Compound; Space group; System; Functional; Remark; Result
a-SiO2 surface with an areal OH density of 4.1 × 10¹⁴ cm⁻²; -; "reaction (O)2Zr(C5H5)(NMe2)* + H2O → (O)2Zr(C5H5)(OH)* + HNMe2 (co-reactant's ligand exchange; following O-H* + ZrCp(NMe2)3 → O-Zr(C5H5)(NMe2)2* + HNMe2 and then O-H* + O-Zr(C5H5)(NMe2)2* → (O)2Zr(C5H5)(NMe2)* + HNMe2; the grafted Zr is bonded to two O of the surface), 1.45 nm² supercell"; transition-state theory on rev-vdW-DF2//r²SCAN+rVV10; "r2SCAN+rVV10 missed its lab check on barriers; a higher saddle may lie on the way; one patch of a glass that a learned potential made; the reference surface relaxed to a lower form"; "log10 of the reaction rate per free site (s⁻¹) from the gas phase at 1 Torr and 100 °C 2.6; log10 of the reaction rate per free site (s⁻¹) from the gas phase at 1 Torr and 200 °C 2.4; log10 of the reaction rate per free site (s⁻¹) from the gas phase at 1 Torr and 300 °C 2.3; log10 of the reaction rate per free site (s⁻¹) from the gas phase at 1 Torr and 400 °C 2.3; lg(k/s⁻¹) for passage over the barrier from the adsorbed state at 100 °C 3.5; lg(k/s⁻¹) for passage over the barrier from the adsorbed state at 200 °C 5.0"
step CH3CH2I* → C2H5* + I* on COD-precovered Ru(0001) (1.3 COD/nm²); -; 1.59 nm² cell, cod: 1,5-cyclooctadiene; rev-vdW-DF2; "this method missed its lab check on clean surfaces' barriers; any barrier to entering the layer is left out; further bonds break past the saddle"; energy of the activated complex relative to the reactant in the gas phase -1.15 eV
α-Al2O3; R-3c; Ta(i), charge +2, spin 1/2, about Ci symmetry, nucleus: Al with 6 O at 1.77 to 2.22 Å, 2.33 Å from the atom with the most spin, mean of 2 alike; HSE06; "this charge is never the stable one; the isotropic part lacks core polarization"; "²⁷Al principal hyperfine constant Aii (smallest in magnitude) -24.6 MHz; principal ²⁷Al hyperfine coupling of second-largest magnitude -25.6 MHz; aluminum-27 A-tensor principal value with the largest magnitude -27.2 MHz"
wurtzite AlN; P6_3mc; Ta(Al), charge +1, spin 1/2, about Cs symmetry, nucleus: Al with 4 N at 1.87 to 1.91 Å, 3.03 Å from the atom with the most spin; HSE06; the isotropic part lacks core polarization; "²⁷Al principal hyperfine constant Aii (smallest in magnitude) 38.3 MHz; principal ²⁷Al hyperfine coupling of second-largest magnitude 39.0 MHz; aluminum-27 A-tensor principal value with the largest magnitude 42.1 MHz"
clean W(110); -; "surface W atom (bonded to 10 W, and to O of the adsorbate; 0.1 Å above the adsorbate-free surface's top heavy atom; one of 4 alike) beside reacted BuPO3H2 (split into C4H10O2P (on W) and OH (on W)), adsorption density 0.67 nm⁻²"; RPBE ΔSCF on r²SCAN+rVV10 geometries; "its lab check passed, but had no case like this; other products may be lower"; "binding energy of the W 4f7/2 photoemission line (zero at the Fermi level, calibrated using one measured line) 31.37 eV; W 4f7/2 binding energy shift relative to the substrate peak -0.03 eV"
ZnO(10-10)-supported Bi_2 (clean surface, wurtzite phase); -; lowest-lying isomer found, unreacted with the support; PBEsol; the same calculation in r2SCAN+rVV10 missed its lab check; "binding energy per atom relative to isolated adatoms (positive = bound) 0.84 eV; dissociation energy for loss of one atom as an isolated adatom 1.68 eV; mean adsorption energy per atom relative to free atoms (positive = exothermic) 2.49 eV"
monoclinic HfO2; -; Y(Hf)–Ti(Hf) pair, charge 0, spin 1/2, about C1 symmetry, nucleus: Hf with 7 O at 2.00 to 2.30 Å, 2.17 Å from the atom with the most spin; HSE06; a lower, rearranged state exists; "local spin population from Voronoi analysis -0.014 electrons; s-orbital spin population in the atom's PAW sphere -0.001 electrons; p contribution to the site's PAW-sphere spin magnetisation -0.001 electrons; d-orbital spin population in the atom's PAW sphere -0.013 electrons"
third transition state (TS3) in the aqueous cleavage of the Si-Si bond of SiH(SiH3)2-SiH3, a cluster model of silicon, by OH⁻; -; "no further explicit waters, etchant at 1 mol/L, associative path; at this point: H transfer"; ωB97M-V/SMD//B3LYP-D4; -; "IAO charge on the central Si atom 0.71 e; partial charge on the leaving silicon from intrinsic atomic orbital analysis 0.01 e"
scission of surface-bound CHCC(O)CHCHCC into surface-bound CCCHCHCO and CHC on Rh(100); -; -; rev-vdW-DF2; not checked against measurements; ΔEr (each adsorbed species calculated separately) -0.63 eV
C dangling bond (backed by three Si, a C adatom over a second-layer C) with added F near the interface of nitrided SiO2 on the polar faces of 4H-SiC; -; 0.4 Å deep in nitrided amorphous SiO2, counted from interface 1 (Si face (0001) of 4H-SiC); HSE06; "one site in one model; shallow levels aren't counted; a lower structure may be missing"; equilibrium defect charge for any Fermi-level position in the band gap of 4H-SiC 0.00 e
cubic diamond (C); -; In(C), charge +1, spin 1, about C3v symmetry, nucleus: C with 4 C at 1.50 to 1.57 Å, 1.5 Å from the atom with the most spin, mean of 6 alike; HSE06; -; "A_iso(¹³C) -6.28 MHz; b(¹³C) (where A∥ = a + 2b) 1.54 MHz; local spin population from Voronoi analysis 0.017 electrons; s-orbital spin population in the atom's PAW sphere -0.002 electrons; p contribution to the site's PAW-sphere spin magnetisation 0.007 electrons"
CH3CH(CH3)OH(ads) on I-precovered Mo(110) with an I areal density of 5.3 × 10^14 cm⁻²; -; surface cell area 1.12 nm²; rev-vdW-DF2; -; "net QTAIM charge on the adsorbate -0.05 e; work-function difference between the surface with and without the adsorbate -0.46 eV; largest harmonic frequency of the adsorbed species 3389 cm-1"